Relaxed structures from a DFT study of SiH3CH3 adsorbed on Si-terminated Mo3Si(110) precovered with 17.7 Si per nm²

They can include metastable forms and reference structures, such as a clean host or a free molecule. Learned potentials proposed many of the starting structures, and made any amorphous part.

A slab (CH6Mo48Si49), relaxed in rev-vdW-DF2 with the first 32 atoms held:
104
Lattice="11.9807 0 0 -3.9936 11.2955 0 0 0 27.5" pbc="T T F"
Si 5.99 0 6
Si 9.984 1.412 6
Si 1.997 2.824 6
Si 5.99 4.236 6
Si -1.997 5.648 6
Si 1.997 7.06 6
Si 5.99 8.472 6
Si -1.997 9.884 6
Mo 0.499 0.706 6.865
Mo 3.494 0.706 6.865
Mo -0.499 3.53 6.865
Mo 8.486 3.53 6.865
Mo 4.493 6.354 6.865
Mo 7.488 6.354 6.865
Mo 0.499 9.178 6.865
Mo 3.494 9.178 6.865
Mo 7.987 0.706 7.729
Mo 5.99 2.118 7.729
Mo 3.994 3.53 7.729
Mo 1.997 4.942 7.729
Mo 0 6.354 7.729
Mo -1.997 7.766 7.729
Mo 7.987 9.178 7.729
Mo 5.99 10.589 7.729
Mo 1.498 2.118 8.594
Mo 10.483 2.118 8.594
Mo 6.489 4.942 8.594
Mo 9.485 4.942 8.594
Mo 2.496 7.766 8.594
Mo 5.491 7.766 8.594
Mo -1.498 10.589 8.594
Mo 1.498 10.589 8.594
Si 0.007 8.49 9.45
Si 3.99 9.859 9.445
Si 0.004 0.011 9.469
Si 3.973 1.398 9.463
Si 7.998 2.842 9.464
Si -0.002 4.229 9.451
Si 4.011 5.655 9.46
Si 7.968 7.042 9.47
Mo 6.527 0.75 10.284
Mo 9.461 0.659 10.297
Mo 5.465 3.476 10.286
Mo 2.532 3.574 10.304
Mo 1.472 6.3 10.291
Mo -1.467 6.416 10.285
Mo -2.554 9.138 10.293
Mo 6.523 9.209 10.319
Mo 1.972 0.695 11.207
Mo 0.004 2.141 11.174
Mo 10.004 3.556 11.159
Mo 7.996 4.947 11.203
Mo 5.995 6.345 11.226
Mo 3.979 7.727 11.18
Mo 1.993 9.175 11.156
Mo 0 10.6 11.175
Mo -0.458 7.836 12.095
Mo 4.441 10.436 12.09
Mo 4.413 2.052 12.169
Mo 7.591 2.141 12.178
Mo 0.484 4.882 12.177
Mo 3.54 5.027 12.171
Mo 8.427 7.745 12.199
Mo 7.522 10.686 12.232
Si 6.075 0.111 12.709
Si 9.935 1.293 12.738
Si 2.021 2.924 12.742
Si 5.914 4.096 12.716
Si -1.907 5.76 12.657
Si 1.868 7.039 12.688
Si -1.984 9.763 12.674
Si 6.049 8.505 12.756
Si 0.763 9.583 13.475
Si 3.257 0.435 13.586
Si 0.575 1.151 13.636
Si -0.895 3.206 13.58
Si 7.295 5.873 13.592
Si 3.276 8.863 13.572
Si 8.689 3.796 13.665
Si 4.84 6.529 13.674
Si 8.045 0.549 14.311
Si 5.977 2.126 14.357
Si 3.855 3.528 14.398
Si 2.204 5.389 14.385
Si 5.921 10.402 14.351
Si 8.415 9.694 14.452
Si -1.566 6.46 14.851
Si 0.151 4.576 15.146
Si 8.146 7.457 15.097
Si -0.131 8.254 15.132
Si 1.717 2.527 15.328
Si 6.009 4.386 15.323
Si 1.938 11.148 15.291
Si 2.281 7.649 15.422
Si 5.681 8.106 15.365
Si -1.41 10.399 15.478
H 8.981 2.521 16.408
H 11.071 1.299 16.474
Si 9.923 1.778 17.311
H 4.687 10.912 17.413
C 9.061 0.338 18.151
H 10.456 2.745 18.32
H 8.211 0.69 18.753
H 5.763 11.103 18.818

A slab (CH6Mo48Si49), relaxed in rev-vdW-DF2 with the first 32 atoms held:
104
Lattice="11.9807 0 0 -3.9936 11.2955 0 0 0 27.5" pbc="T T F"
Si 5.99 0 6
Si 9.984 1.412 6
Si 1.997 2.824 6
Si 5.99 4.236 6
Si -1.997 5.648 6
Si 1.997 7.06 6
Si 5.99 8.472 6
Si -1.997 9.884 6
Mo 0.499 0.706 6.865
Mo 3.494 0.706 6.865
Mo -0.499 3.53 6.865
Mo 8.486 3.53 6.865
Mo 4.493 6.354 6.865
Mo 7.488 6.354 6.865
Mo 0.499 9.178 6.865
Mo 3.494 9.178 6.865
Mo 7.987 0.706 7.729
Mo 5.99 2.118 7.729
Mo 3.994 3.53 7.729
Mo 1.997 4.942 7.729
Mo 0 6.354 7.729
Mo -1.997 7.766 7.729
Mo 7.987 9.178 7.729
Mo 5.99 10.589 7.729
Mo 1.498 2.118 8.594
Mo 10.483 2.118 8.594
Mo 6.489 4.942 8.594
Mo 9.485 4.942 8.594
Mo 2.496 7.766 8.594
Mo 5.491 7.766 8.594
Mo -1.498 10.589 8.594
Mo 1.498 10.589 8.594
Si 0.007 8.49 9.45
Si 3.99 9.859 9.445
Si 0.004 0.011 9.469
Si 3.973 1.398 9.463
Si 7.998 2.842 9.464
Si -0.002 4.229 9.451
Si 4.011 5.655 9.46
Si 7.968 7.042 9.47
Mo 6.527 0.75 10.283
Mo 9.461 0.659 10.297
Mo 5.465 3.476 10.286
Mo 2.532 3.574 10.304
Mo 1.472 6.3 10.291
Mo -1.467 6.416 10.285
Mo -2.554 9.138 10.293
Mo 6.523 9.209 10.319
Mo 1.972 0.695 11.207
Mo 0.004 2.141 11.174
Mo 10.004 3.556 11.159
Mo 7.996 4.947 11.203
Mo 5.995 6.345 11.226
Mo 3.979 7.727 11.18
Mo 1.993 9.175 11.156
Mo 0 10.6 11.175
Mo -0.458 7.836 12.095
Mo 4.441 10.436 12.09
Mo 4.413 2.052 12.169
Mo 7.591 2.141 12.178
Mo 0.484 4.882 12.176
Mo 3.54 5.027 12.171
Mo 8.427 7.745 12.199
Mo 7.522 10.686 12.232
Si 6.075 0.111 12.708
Si 9.935 1.293 12.738
Si 2.021 2.924 12.742
Si 5.914 4.096 12.716
Si -1.907 5.76 12.657
Si 1.868 7.039 12.688
Si -1.984 9.763 12.674
Si 6.049 8.505 12.756
Si 0.763 9.583 13.475
Si 3.256 0.435 13.586
Si 0.575 1.151 13.637
Si -0.895 3.207 13.58
Si 7.295 5.872 13.592
Si 3.276 8.863 13.572
Si 8.689 3.796 13.665
Si 4.84 6.529 13.674
Si 8.044 0.548 14.311
Si 5.977 2.125 14.357
Si 3.855 3.528 14.398
Si 2.205 5.39 14.386
Si 5.921 10.402 14.352
Si 8.415 9.693 14.452
Si -1.566 6.46 14.851
Si 0.151 4.577 15.146
Si 8.145 7.457 15.097
Si -0.131 8.254 15.133
Si 1.718 2.528 15.328
Si 6.01 4.385 15.323
Si 1.937 11.147 15.291
Si 2.282 7.65 15.423
Si 5.681 8.106 15.365
Si -1.41 10.398 15.477
H 8.97 2.535 16.401
H 11.06 1.314 16.479
Si 9.908 1.795 17.31
H 4.67 10.93 17.412
C 9.043 0.358 18.15
H 10.435 2.766 18.318
H 8.19 0.712 18.748
H 5.741 11.124 18.821

A slab (CH6Mo48Si49), relaxed in rev-vdW-DF2 with the first 32 atoms held:
104
Lattice="11.9807 0 0 -3.9936 11.2955 0 0 0 27.5" pbc="T T F"
Si 5.99 0 6
Si 9.984 1.412 6
Si 1.997 2.824 6
Si 5.99 4.236 6
Si -1.997 5.648 6
Si 1.997 7.06 6
Si 5.99 8.472 6
Si -1.997 9.884 6
Mo 0.499 0.706 6.865
Mo 3.494 0.706 6.865
Mo -0.499 3.53 6.865
Mo 8.486 3.53 6.865
Mo 4.493 6.354 6.865
Mo 7.488 6.354 6.865
Mo 0.499 9.178 6.865
Mo 3.494 9.178 6.865
Mo 7.987 0.706 7.729
Mo 5.99 2.118 7.729
Mo 3.994 3.53 7.729
Mo 1.997 4.942 7.729
Mo 0 6.354 7.729
Mo -1.997 7.766 7.729
Mo 7.987 9.178 7.729
Mo 5.99 10.589 7.729
Mo 1.498 2.118 8.594
Mo 10.483 2.118 8.594
Mo 6.489 4.942 8.594
Mo 9.485 4.942 8.594
Mo 2.496 7.766 8.594
Mo 5.491 7.766 8.594
Mo -1.498 10.589 8.594
Mo 1.498 10.589 8.594
Si 0.007 8.49 9.45
Si 3.99 9.859 9.445
Si 0.004 0.011 9.469
Si 3.973 1.398 9.462
Si 7.999 2.842 9.465
Si -0.003 4.228 9.452
Si 4.01 5.655 9.459
Si 7.969 7.042 9.47
Mo 6.527 0.75 10.285
Mo 9.461 0.658 10.297
Mo 5.464 3.476 10.285
Mo 2.531 3.574 10.303
Mo 1.471 6.301 10.29
Mo -1.467 6.415 10.285
Mo -2.554 9.138 10.293
Mo 6.523 9.209 10.319
Mo 1.972 0.695 11.207
Mo 0.004 2.14 11.176
Mo 10.003 3.555 11.165
Mo 7.996 4.947 11.203
Mo 5.995 6.346 11.224
Mo 3.979 7.729 11.179
Mo 1.993 9.177 11.155
Mo 0.001 10.601 11.175
Mo -0.457 7.837 12.095
Mo 4.443 10.437 12.094
Mo 4.412 2.053 12.171
Mo 7.589 2.142 12.177
Mo 0.484 4.883 12.176
Mo 3.54 5.029 12.167
Mo 8.428 7.744 12.198
Mo 7.522 10.685 12.23
Si 6.077 0.111 12.711
Si 9.933 1.29 12.736
Si 2.02 2.925 12.743
Si 5.914 4.098 12.713
Si -1.907 5.761 12.659
Si 1.869 7.041 12.685
Si -1.983 9.763 12.674
Si 6.049 8.504 12.756
Si 0.764 9.585 13.476
Si 3.256 0.434 13.587
Si 0.577 1.149 13.636
Si -0.893 3.204 13.583
Si 7.299 5.871 13.591
Si 3.276 8.864 13.572
Si 8.692 3.792 13.668
Si 4.843 6.525 13.674
Si 8.05 0.554 14.321
Si 5.977 2.128 14.356
Si 3.858 3.53 14.393
Si 2.212 5.396 14.382
Si 8.412 9.687 14.449
Si 5.921 10.401 14.355
Si -1.563 6.455 14.855
Si 0.159 4.583 15.136
Si 8.146 7.452 15.101
Si -0.133 8.254 15.131
Si 1.726 2.534 15.322
Si 6.005 4.395 15.318
Si 1.941 11.15 15.292
Si 2.281 7.654 15.423
Si 5.681 8.104 15.364
Si -1.414 10.395 15.476
H 10.92 1.381 16.391
H 7.977 2.103 16.838
H 9.475 3.994 17.035
C 10.615 1.48 17.445
Si 9.15 2.645 17.597
H 10.356 0.477 17.817
H -0.5 1.847 18.016
H 8.743 2.813 19.024

A slab (CH6Mo48Si49), relaxed in rev-vdW-DF2 with the first 32 atoms held:
104
Lattice="11.9807 0 0 -3.9936 11.2955 0 0 0 27.5" pbc="T T F"
Si 5.99 0 6
Si 9.984 1.412 6
Si 1.997 2.824 6
Si 5.99 4.236 6
Si -1.997 5.648 6
Si 1.997 7.06 6
Si 5.99 8.472 6
Si -1.997 9.884 6
Mo 0.499 0.706 6.865
Mo 3.494 0.706 6.865
Mo -0.499 3.53 6.865
Mo 8.486 3.53 6.865
Mo 4.493 6.354 6.865
Mo 7.488 6.354 6.865
Mo 0.499 9.178 6.865
Mo 3.494 9.178 6.865
Mo 7.987 0.706 7.729
Mo 5.99 2.118 7.729
Mo 3.994 3.53 7.729
Mo 1.997 4.942 7.729
Mo 0 6.354 7.729
Mo -1.997 7.766 7.729
Mo 7.987 9.178 7.729
Mo 5.99 10.589 7.729
Mo 1.498 2.118 8.594
Mo 10.483 2.118 8.594
Mo 6.489 4.942 8.594
Mo 9.485 4.942 8.594
Mo 2.496 7.766 8.594
Mo 5.491 7.766 8.594
Mo -1.498 10.589 8.594
Mo 1.498 10.589 8.594
Si 0.007 8.49 9.45
Si 3.99 9.859 9.445
Si 0.004 0.011 9.469
Si 3.973 1.398 9.462
Si 7.999 2.842 9.464
Si -0.003 4.229 9.452
Si 4.011 5.655 9.46
Si 7.969 7.043 9.47
Mo 6.526 0.749 10.284
Mo 9.461 0.659 10.297
Mo 5.465 3.476 10.285
Mo 2.532 3.575 10.304
Mo 1.471 6.3 10.291
Mo -1.467 6.416 10.285
Mo -2.554 9.138 10.294
Mo 6.522 9.211 10.318
Mo 1.972 0.695 11.208
Mo 0.004 2.141 11.175
Mo 10.004 3.555 11.163
Mo 7.996 4.947 11.202
Mo 5.996 6.345 11.225
Mo 3.979 7.728 11.18
Mo 1.992 9.176 11.155
Mo 0 10.6 11.175
Mo -0.457 7.836 12.095
Mo 4.441 10.438 12.092
Mo 4.412 2.052 12.167
Mo 7.589 2.141 12.174
Mo 0.484 4.881 12.178
Mo 3.542 5.027 12.17
Mo 8.429 7.746 12.199
Mo 7.522 10.687 12.233
Si 6.078 0.111 12.711
Si 9.934 1.291 12.737
Si 2.022 2.924 12.742
Si 5.915 4.095 12.715
Si -1.908 5.76 12.656
Si 1.869 7.039 12.687
Si -1.983 9.764 12.677
Si 6.049 8.504 12.752
Si 0.765 9.583 13.475
Si 3.261 0.433 13.586
Si 0.578 1.151 13.637
Si -0.896 3.203 13.585
Si 7.294 5.875 13.592
Si 3.278 8.863 13.571
Si 8.689 3.795 13.662
Si 4.84 6.532 13.674
Si 8.054 0.554 14.321
Si 5.918 10.392 14.349
Si 5.976 2.123 14.354
Si 3.859 3.53 14.394
Si 2.21 5.393 14.385
Si 8.411 9.685 14.45
Si -1.559 6.461 14.848
Si 0.157 4.579 15.14
Si 8.148 7.451 15.102
Si -0.129 8.258 15.135
Si 1.728 2.53 15.325
Si 6.011 4.384 15.321
Si 1.94 11.147 15.291
Si 2.285 7.652 15.423
Si 5.682 8.107 15.37
Si -1.416 10.397 15.475
H 11.319 0.914 16.38
H 8.721 2.549 16.539
H 9.982 3.509 17.347
C 9.364 2.601 17.432
Si 10.442 1.072 17.588
H 5.619 11.129 17.715
H 8.711 2.711 18.311
H 11.334 1.176 18.783
